Calculated properties

## decomposition of surface-bound CH3CHCH2 to surface-bound CH2CHCH2 and H on Ir(211) with 7.3 coadsorbed CO per nm², 1.09 nm² cell
harmonic transition-state theory on RPBE//rev-vdW-DF2 results
remark: the layer rearranges into a higher form than its reference, and a lower one may exist; the layer has a lower arrangement that the search missed; the barrier may be too high, as the path starts above the reactants' lowest state
log10 k_fwd (s⁻¹) at 200 °C: 7.2
log10 k_fwd (s⁻¹) at 300 °C: 8.1
log10 k_fwd (s⁻¹) at 400 °C: 8.8

## cubic ordered AlSb0.125As0.875 (space group F-43m, cubic), Fe at the Al position, an ordered alloy, on the 16e site with 3 As + 1 Sb neighbours at a mean 2.49 Å
r²SCAN with HSE06 band edges results
remark: less sure for a partly filled d or f shell; this method missed its lab check
(0/−) defect level above the top of the valence band: 1.16 eV
(0/−) defect level below the bottom of the conduction band: 0.49 eV

## clean TiN(100) surface, Ta atom (in C12H29N3Ta; bonded to 3 N, and to N of the surface) of the adsorbed product of the step Ta(NtBu)(NEt2)3 → Ta(NtBu)(NEt2)2* + NEt2*, coverage 0.86 per nm²
r²SCAN ΔSCF on r²SCAN+rVV10 geometries results
remark: not checked against measurements; the product may have lower forms; less sure for a transition metal in a compound
core-level Ta 4f7/2 binding-energy shift (relative to Ta bonded to 4 N in gaseous Ta(NtBu)(NEt2)3, after adding the adsorbate-free surface's work function): -2.08 eV
initial-state part of the Ta 4f7/2 shift (relative to Ta bonded to 4 N in gaseous Ta(NtBu)(NEt2)3, after adding the adsorbate-free surface's work function): 0.56 eV
final-state (screening) part of the Ta 4f7/2 shift (relative to Ta bonded to 4 N in gaseous Ta(NtBu)(NEt2)3, after adding the adsorbate-free surface's work function): -2.64 eV

## hydroxylated monoclinic HfO2 (-111) with terminal OH, bridging OH and H2O densities of 2.3, 2.3 and 2.3 nm⁻² respectively, reaction O-H* + InMe3 → O-InMe2* + CH4 (first ligand exchange), 1.31 nm² cell
HSE06-D3(BJ)//r²SCAN+rVV10 results
remark: not checked against measurements; other bonds change too
adsorption energy before reaction, E(adsorbed) − E(separated): -1.14 eV

## hexagonal VSi2 (vanadium disilicide) (space group P6_222, hexagonal), C40 structure, in tension along [2-1-10], other stresses relaxed
r²SCAN results
remark: run without spin, though a magnetic state lies lower at the highest stress
transverse strain along [0001] at 15% tensile strain: -2.3 %
transverse strain along [0001] at 17.5% tensile strain: -2.8 %
transverse strain along [0001] at 20% tensile strain: -3.4 %
transverse strain along [0001] at 22.5% tensile strain: -4.1 %

## decomposition of Ni(CO)4* to Ni(CO)3* + CO* on H-covered Al/Ni-terminated NiAl(110) at 10.7 H/nm², 0.94 nm² cell
harmonic transition-state theory on RPBE//rev-vdW-DF2 results
remark: the saddle has no imaginary mode on a rigid slab; the layer rearranges into a higher form than its reference, and a lower one may exist; any barrier to entering the layer is left out; may be too fast, as any rise to the separated fragments isn't counted
log10 of the unblocked reaction probability per gas-surface encounter at 300 °C (no blocking by the layer): -15.9

## O3 on Ru(10-15) precovered with 1.8 ethylbenzene molecules per nm², 1.69 nm² cell, PhEt: ethylbenzene
rev-vdW-DF2 results
remark: includes a transfer of charge that depends on the cell, and is probably overstated; an adsorbed state may be short-lived; only a state on top of the layer, and a chemisorbed one may have been missed; it may split as it lands
r_max(O–O), adsorbate-internal bonds: 1.34 Å

## Ru substituting for Co at the coincidence interface of Si-terminated CoSi2(111) with Ta-terminated WC-type TaN(0001), one solute atom per 0.86 nm², matched at 7:12 surface cells, rotated by 10.9°, TaN strained by -2.2% and -2.2%
r²SCAN results
remark: this method missed its lab check; an idealized interface, with no sites tried inside the TaN; the conductor would break within itself first
Rice-Wang ΔW_sep per solute, solute retained on the cleaved CoSi2 surface (< 0 embrittling): 0.53 eV
solute-induced change in the work of separation per unit area, with the solute left on the CoSi2 fracture surface: 0.10 J m⁻²

## α-cristobalite SiO2(101) surface with 4.9 single silanol groups per nm², adsorbed product of the step O-SbCl2* + H2O → O-SbCl(OH)* + HCl (earlier: SbCl3 binds at O-H and loses Cl as HCl), coverage 0.61 per nm²
r²SCAN on r²SCAN+rVV10 geometries results
remark: the product may have lower forms
vacuum level (VL) shift due to the adsorbate, referenced to the adsorbate-free surface: -0.11 eV

## H-terminated Si(100)-(2×1) (one H per dimer atom), etch step (*Si)2SiI2 + HI(g) → (*Si)SiI3 + *SiH (HI breaking the Si-Si back bond; once the site has reacted with 1 HI), 1.18 nm² cell
HSE06-D3(BJ)//r²SCAN+rVV10 results
remark: not checked against measurements
E_ads = E(surface + reactant) − E(surface) − E(reactant): -0.29 eV
product energy minus the sum of the isolated reactant energies: -0.57 eV

## gas-phase ligand exchange ScCp2Cl + SiH3N(CH3)2 → Sc(N(CH3)2)Cp2 + SiH3Cl
collision-limit rate theory on ωB97M-V//ωB97X-D3(BJ) results
remark: not checked against measurements; no saddle was found, and the real rate may be far lower
log10 of an upper limit on the reaction probability per collision at 100 °C in the high-pressure limit: -14.7
log10 of an upper limit on the reaction probability per collision at 200 °C in the high-pressure limit: -12.0
log10 of an upper limit on the reaction probability per collision at 300 °C in the high-pressure limit: -10.3
log10 of an upper limit on the reaction probability per collision at 400 °C in the high-pressure limit: -9.0

## ScF3(100) at its sixfold site, reaction Sc* + 3 F* + 2 HNMe2(g) → Sc vacancy + ScF(NMe2)2(g) + 2 HF(g) at a top Sc atom (originally bonded to 6 F), 1.62 nm² cell
ωB97M-V//r²SCAN+rVV10 results
remark: r2SCAN+rVV10 missed its lab check on which materials etch; includes a rearrangement of the surface; the vacancy's form may be peculiar to r2SCAN+rVV10
total reaction energy per atom removed: 7.23 eV